With DFT (r2SCAN), we obtain for SrCaAu2In4 (Amm2) a g(E_F) of 0.29 per eV per atom.
Calculations on Rh5Te8 (P-3m1) with DFT (r2SCAN) yield a g(E_F) of 0.70 per eV per atom.
Calculations on Ag5ZnAl2 (Pbam) with DFT (r2SCAN) yield a g(E_F) of 0.22 per eV per atom.
Calculations on Zr5Si2P2 (Cmce) with DFT (r2SCAN) yield a g(E_F) of 0.29 per eV per atom.
Calculations on ScNiRhIn (F-43m) with DFT (r2SCAN) yield a g(E_F) of 0.74 per eV per atom.
With DFT (r2SCAN), we obtain for Ni15SnSb4 (P4/mmm) a g(E_F) of 0.82 per eV per atom.
With DFT (r2SCAN), we obtain for LaMg9Pt2 (I41/amd) a g(E_F) of 0.58 per eV per atom.
Calculations on Pt2Ag2Au5 (P-1) with DFT (r2SCAN) yield a g(E_F) of 0.35 per eV per atom.
With DFT (r2SCAN), we obtain for ScNi3Cu2 (P6/mmm) a g(E_F) of 0.70 per eV per atom.
Calculations on Mg2Pd4Sn3 (C2/m) with DFT (r2SCAN) yield a g(E_F) of 0.34 per eV per atom.
Calculations on Zr2PdPtAl2 (P-6m2) with DFT (r2SCAN) yield a g(E_F) of 0.57 per eV per atom.
Calculations on LaRhIn (P21/m) with DFT (r2SCAN) yield a g(E_F) of 0.62 per eV per atom.
With DFT (r2SCAN), we obtain for Lu2CTe (P63/mmc) a g(E_F) of 0.12 per eV per atom.
With DFT (r2SCAN), we obtain for Hf6FePt2 (Amm2) a g(E_F) of 0.86 per eV per atom.
Calculations on hcp cadmium with DFT (r2SCAN) yield a g(E_F) of 0.23 per eV per atom.
With DFT (r2SCAN), we obtain for V3W6Mo (P-1) a g(E_F) of 0.45 per eV per atom.